DFT results

Ti₅Ge₃ deposited on InAs(001) by r2SCAN with HSE06 band edges (remark: this method failed a lab check: a barrier's change between two contacts on one III–V crystal; this method failed a lab check: a barrier's change between two nitrides or other such compounds on Si or Ge) -> n-type barrier height -0.249 eV, p-type barrier height 0.498 eV